{"formula": "Ta₂Ru", "sg": "Fmmm", "xc": "OFR2", "volume [Å³ per atom]": 16}
{"formula": "GeSi₃", "sg": "I-42d", "xc": "DFT-PBEsol", "volume [Å³ per atom]": 21}
{"formula": "ScAl₃GeO₈", "sg": "Cm", "xc": "MACE-MPA-0+D3(BJ) (machine-learned potential)", "bulk modulus [GPa]": 165}
{"formula": "InGa₄As₂Sb₃", "sg": "R3m", "case": "uniaxial strain ∥ [0001]: -1.5%", "xc": "DFT-PBEsol", "density of states within about 0.2 eV of the Fermi level [states/eV per atom]": 0.038, "energy relative to the unstrained cell [meV/atom]": 1.915, "uniaxial stress, positive in tension [GPa]": -1.489}
{"formula": "MgLa₂VO₆", "sg": "R-3", "xc": "DFT-HSE06", "theoretical band gap [eV]": 2.8}
{"formula": "IrRhAl₄", "sg": "C2/m", "xc": "DFT-PBEsol", "bulk modulus [GPa]": 181}
{"formula": "Si₂STe₂Se", "sg": "Cm", "xc": "vdW-DF2", "formation energy [eV per atom]": -0.2}
{"formula": "Cu₃Al", "sg": "Immm", "case": "in the Au₃Al lattice", "xc": "DFT-PBEsol", "remark": "doubtful: a control may not isolate what it is meant to, or may not be quite as described", "Drude plasma energy (mean over directions) [eV]": 7.572, "resistivity times mean free path, ρλ (mean over directions) [10⁻¹⁶ Ω m²]": 8.777}